DFT results

r2SCAN on HSE06 geometries run on wurtzite aluminium nitride, Mg_{Al}-C_{N} associate, charge -1, spin 1/2, about C3v symmetry, nucleus: Al with 4 N at 1.88 to 1.90 Å, 4.25 Å from the atom with the most spin, mean of 6 alike (remark: the isotropic part lacks core polarization) finished: isotropic ²⁷Al hyperfine coupling a = 0.94 MHz, axial ²⁷Al hyperfine coupling b (A∥ = a + 2b) = 0.45 MHz
DD-PBE0 on HSE06 geometries run on monoclinic hafnium dioxide (space group P2_1/c), Ta_{Hf}-Al_{Hf} associate, charge +1, spin 1/2, about C1 symmetry, nucleus: Al with 6 O at 1.84 to 2.10 Å, part of the defect, 2.08 Å from the atom with the most spin (remark: a lower, rearranged state exists; the isotropic part lacks core polarization) finished: isotropic ²⁷Al hyperfine coupling a = -16.3 MHz, axial ²⁷Al hyperfine coupling b (A∥ = a + 2b) = 0.85 MHz
DD-PBE0 on HSE06 geometries run on α-quartz germanium oxide, N_{O}-Al_{Ge} associate, charge 0, spin 1, about C1 symmetry, nucleus: Al with 3 O at 1.70 to 1.71 Å and 1 N at 1.97 Å, part of the defect, 1.97 Å from the atom with the most spin (remark: the isotropic part lacks core polarization) finished: isotropic ²⁷Al hyperfine coupling a = -13.5 MHz, axial ²⁷Al hyperfine coupling b (A∥ = a + 2b) = 1.32 MHz
PBEsol on HSE06 geometries run on corundum (aluminium oxide), Ga_{Al}-Ga_{Al} associate, charge +1, spin 1/2, about C1 symmetry, nucleus: Al with 6 O at 1.82 to 1.99 Å, 1.86 Å from the atom with the most spin (remark: the isotropic part lacks core polarization) finished: isotropic ²⁷Al hyperfine coupling a = -16.6 MHz, axial ²⁷Al hyperfine coupling b (A∥ = a + 2b) = 0.44 MHz